First-principles data

γ-tantalum oxynitride, S dopant on a N site (S(N)), site 4i at 0.05 0 0.86, in the growth that favours it most
functional: r²SCAN with HSE06 band edges
remark: further charges may be stable
formation energy with Fermi level at valence band top (charge +1): -0.93 eV